Calculated properties

crystal & space group & case & theory & tensile surface stress τ averaged over in-plane directions [N/m] \\
\hline
ZrCo3B2 & R-3m, no. 166 & (10-11)-oriented surface, outermost layer a half-occupied layer of Co, subsurface 2 B & DFT (r2SCAN) & 2.9 \\